DFT results

compound & symmetry & system & functional & remark & DOS near EF (about ±0.4 eV) [states/eV per atom] & spin polarization around the Fermi energy [%] \\
\hline
Ta4MnS8 & P63/mmc & -1.2% biaxial strain in the (0001) plane & DFT (PBE) & doubtful & 0.358 & 27.87 \\
VP2O7 & P21/c & -2.4% biaxial strain in the (001) plane, other dimensions held & DFT (PBEsol) & doubtful & 0.316 & 99.65 \\